Simulation summary

At the r²SCAN level, Y6ZrS8 [Fm-3m] shows a bulk modulus of 89 GPa.
At the r2SCAN+U shifted to the HSE06 gap level, Sr2FeAs2O6 [C2/m] shows a refractive index at long wavelengths of 2.01, an electronic permittivity of 4.06, a refractive index at 589 nm of 2.08, a birefringence at long wavelengths of 0.125, a birefringence at 589 nm of 0.139 and a Abbe number of 22.
According to r²SCAN, Na2ZnB6O11 [#15] has a mean Bader basin volume (Na) of 8.5 Å³, a mean Bader basin volume (Zn) of 12.0 Å³, a mean Bader basin volume (B) of 1.4 Å³ and a mean Bader basin volume (O) of 15.6 Å³.
At the r²SCAN level, Lu4Ru7Ge6 [#229] shows a unscreened plasma energy of free electrons of 2.30 eV, a lowest plasmon of 17.53 eV, a sunlight absorbed by an opaque piece of 46 %, a daylight through a 10 nm film of 22 % and a mean interband ε2 from 800 to 2500 nm of 33.
According to r2SCAN+U, Li3Ni(BO3)2 [P-1] has a volume of 9.8 Å³ per atom.
According to r2SCAN+rVV10, SrPtBi2 [#63] has a states at Fermi level with spin-orbit coupling of 0.34 per eV per atom.
At the r²SCAN level, MgRh2Sn [#123] shows a mean Bader charge (Mg) of 1.62 e, a mean Bader charge (Rh) of -1.06 e and a mean Bader charge (Sn) of 0.51 e.
At the r2SCAN shifted to the HSE06 gap level, SrBe2Si2O7 [Pmn21] shows a refractive index at 589 nm (along a) of 1.66, a refractive index at 589 nm (along b) of 1.67 and a refractive index at 589 nm (along c) of 1.66.
At the r2SCAN+SOC level, CuAsO4 [C2/m] shows a valence spin splitting of 0.00 meV, a valence spin splitting coefficient α of 0.00 eV Å, a conduction spin splitting of 0.00 meV and a conduction spin splitting coefficient α of 0.00 eV Å.
At the r2SCAN+rVV10 level, PdI4Br [Amm2] shows a formation energy of -0.10 eV per atom.
According to r²SCAN, BaPbP2O7 [Pnma] has an electron effective mass of 2.10 electron masses.
According to r²SCAN, Zr2Ni4AlSi3 [#115] has a nearest neighbours (Ni–Si) of 2.19 Å, a nearest neighbours (Ni–Al) of 2.30 Å and a nearest neighbours (Zr–Si) of 2.90 Å.